Calculated properties

An In-on-Mo substitution (InMo) in ordered W₀.₅Mo₀.₅C (P-3m1, no. 164) (In doping level: 11.1%) was studied in GGA-PBE, where its electronic density of states near the Fermi level (within about 0.4 eV) equals 0.350 states/eV per atom.

Pt₃Pd (Pm-3m, no. 221) was studied in GGA-PBE (remark: doubtful), where its electronic density of states near the Fermi level (within about 0.4 eV) equals 1.543 states/eV per atom.

BiGaSr₆O₂ (P4/mmm, no. 123) was studied in SevenNet-l3i5 (machine-learned potential), where its mean atomic volume equals 28.0 Å³/atom.

ordered SnAs₀.₅P₀.₅ (P4/mmm, no. 123) was studied in PBE+D3(BJ), where its mean atomic volume equals 22.3 Å³/atom.

Within PW91, the (1 0 0) surface of WTa (C2/m, no. 12) (6.4 Å slab) is found to have a work function of 4.07 eV.

Within MACE-MPA-0 (machine-learned potential), LaBa₂PO₆ (Fm-3m, no. 225) is found to have a mean atomic volume of 14.3 Å³/atom.

A neutral Co monovacancy (VCo) in AgCoAs₄ (P2₁/c, no. 14) (supercell size: 24 atoms) was studied in GGA-PBE, where its avg. 1NN radial relaxation around the defect (+ outward, − inward) equals -0.217 Å and its maximum change in position of a host atom equals 1.657 Å.

Within GGA-PBEsol, a Be-on-Al substitution (BeAl) in AlGaNAs (P3m1, no. 156) (at a (0001) biaxial strain of -1% (ordered structure's axes), site fraction 1/9) is found to have an a of 3.525 Å, a c lattice constant of 5.973 Å, a mean separation between the doped site and its nearest neighbour (NN) of 1.683 Å and a volumetric strain based on volume per atom of -0.627 %.